DFT results

Task: estimate the r²SCAN result for RbCO3 (R-3c) (on the lattice of CsCO3).
Answer: mean nearest-neighbor separation 1.636 angstrom and ⟨d⟩ from the Rb site to its 6 NNs 3.099 angstrom

Task: estimate the r²SCAN result for Nb5VMo2 (C2) (-1.5% uniaxial strain along [100]) (remark: without LO-TO splitting).
Answer: highest optical phonon frequency at Γ 246 cm-1

Q: What does evGW@r2SCAN give for Y2WN4 (Fddd) (in the unit cell of La2WN4)?
A: The calculated direct gap Eg,dir is 2.383 eV.

Q: What does PBEsol give for Y2ScInN4 (Cmmm) ((001)-plane biaxial strain: -2.4%)?
A: The strain energy is 19.02 meV/atom and the average of the two in-plane principal stresses (tension taken as positive) is -9.951 GPa.

Task: estimate the vdW-DF-cx result for TaAu (Pmmn).
Answer: calculated energy band gap 0.00 eV

Task: estimate the PBEsol result for Ni2ZnSb (Fm-3m).
Answer: calculated energy band gap 0.00 eV

Q: What does PBEsol give for Pb4SnSe2Te3 (R3m) ((0001)-plane biaxial strain: -3%) (remark: without LO-TO splitting)?
A: The highest optical phonon frequency at Γ is 147 cm-1.

Task: estimate the SCAN+rVV10 result for BiTiO3 (R-3c).
Answer: volume per atom 12.0 Å3/atom

Q: What does LDA give for NbTa4 (I4/mmm)?
A: The N(E) within ~0.2 eV of EF is 1.389 states/eV per atom.

Task: estimate the PBEsol result for AgIn2Au (I4mm).
Answer: transverse elastic wave velocity in the polycrystal 1.175 km/s and Debye characteristic temperature from elastic data 143.2 K

Task: estimate the r2SCAN+D3(BJ) result for SrMgS2O8 (P-3m1) (in the unit cell of CaMgS2O8).
Answer: calculated direct gap Eg,dir 6.940 eV

Q: What does r²SCAN give for NiAs-type TiAs (P63/mmc) (at 4 GPa)?
A: The N(E) within ~0.2 eV of EF is 0.732 states/eV per atom, the mean Fermi speed is 3.251 10⁵ m/s, the Drude ħω_p (rms average over x, y and z) is 3.575 eV, the Drude ħω_p (ab-plane component) is 3.081 eV, the Drude plasma energy ħω_p along the c axis is 4.398 eV and the ρ0λ averaged over transport directions is 13.11 10⁻¹⁶ Ω m².